r2SCAN with spin–orbit coupling predicts that Rb3Au2I in I4/mmm has an energy separation of the spin-split valence bands of 0.00 meV, a linear-in-k valence-band spin-splitting parameter of 0.00 eV Å, a spin splitting of the conduction band of 0.00 meV and a spin-splitting coefficient α for conduction electrons of 0.00 eV Å.
r2SCAN with spin–orbit coupling predicts that Br7 Ge2 Tl3 in #139 has an energy separation of the spin-split valence bands of 0.00 meV, a linear-in-k valence-band spin-splitting parameter of 0.00 eV Å, a spin splitting of the conduction band of 0.00 meV and a spin-splitting coefficient α for conduction electrons of 0.00 eV Å.
r2SCAN with spin–orbit coupling predicts that C24H12Br2F8N6O2 in #2 has an energy separation of the spin-split valence bands of 0.00 meV, a linear-in-k valence-band spin-splitting parameter of 0.00 eV Å, a spin splitting of the conduction band of 0.00 meV and a spin-splitting coefficient α for conduction electrons of 0.00 eV Å.
r2SCAN with spin–orbit coupling gives CaAl2GeO6 in R-3 an energy separation of the spin-split valence bands of 0.00 meV, a linear-in-k valence-band spin-splitting parameter of 0.00 eV Å, a spin splitting of the conduction band of 0.00 meV and a spin-splitting coefficient α for conduction electrons of 0.00 eV Å.